Compound & Space group & System & Method & Remark & Surface energy [J/m2] \\
\hline
LaPd2In2 & P2_1/m, No. 11 & (111) surface plane & r²SCAN & - & 0.98 \\
MnCd4In8Sn3As16 & I-4m2, No. 119 & (001) surface plane & r2SCAN+rVV10 & - & 0.90 \\
BiSc3S6 & P2_1/m, No. 11 & (001) surface plane & r2SCAN+rVV10 & - & 0.75 \\
Al2TeSe2 & I41md & (110) surface & r²SCAN & may be polar & 0.61 \\
Tl2TiO3 & Pnma & (110) surface & r²SCAN & perhaps lowered by a distortion & 0.23 \\
La2Ir2Ga & Cmce & (021) surface & r²SCAN & - & 0.98 \\
La2Ni4CuGe3 & P4mm, No. 99 & (001) surface plane & r²SCAN & - & 1.22 \\
CdC2O2N2H6I2 & P-1 & (110) surface & r2SCAN+rVV10 & - & 0.17 \\
Ga16Al15BAs32 & I-42m, No. 121 & (103) surface plane & r²SCAN & may be polar & 1.05 \\
Ta4Ni2C & Fd-3m, No. 227 & (211) surface plane, no spin & r²SCAN & - & 3.11 \\
Hf3Zn3O & Fd-3m, No. 227 & (100) surface plane & r²SCAN & - & 1.84 \\
Be2GeSiP4 & I-4, No. 82 & (123) surface plane & r2SCAN+rVV10 & may be polar & 1.50 \\
CuGeO3 & P-1, No. 2 & (101) surface plane & r2SCAN+U+rVV10 & - & 1.06 \\
Ba2SiO4 & Pnma, No. 62 & (001) surface plane & r²SCAN & - & 0.70 \\
Cu2CdGeTe3S & Cm & (021) surface & r²SCAN & may be polar & 0.39 \\
LaRuSi3 & I4mm, No. 107 & (100) surface plane & r²SCAN & - & 1.35 \\
Ca2CrO4 & Pbca, No. 61 & (001) surface plane & r2SCAN+U & - & 0.91 \\
DyAgO2 & R-3m, No. 166 & (01-15) surface plane & r²SCAN & - & 1.03 \\
Li4Pd3Ga & R-3m, No. 166 & (13-41) surface plane & r²SCAN & - & 1.06 \\
Mg2Ni3P & R-3m, No. 166 & (10-14) surface plane, no spin & r2SCAN+rVV10 & - & 1.81 \\
Cd3BeSe4 & I-42m & (102) surface & r2SCAN+rVV10 & - & 0.50 \\
Ba2NiSn6 & Amm2, No. 38 & (100) surface plane, no spin & r²SCAN & - & 0.55 \\
Zr3Zn2O & P4_132, No. 213 & (221) surface plane & r²SCAN & - & 1.69 \\
LiCu2Sn & P6_3/mmc, No. 194 & (10-11) surface plane & r²SCAN & - & 1.10 \\